Calculated properties

| compound | symmetry | case | functional | calculated VBM–CBM gap [eV] |
|---|---|---|---|---|
| Cd₂ZnTe₃ | P3m1, #156 | P3m1 order with 33% unlike pairs | GGA-PBEsol | 0.5 |